Crystal, Symmetry, Case, Theory, Magnetic moment per atom [Bohr magnetons per atom]
MnCrCdO4, #15, +1.8% shear strain between [100] and [010], PBEsol, 0.00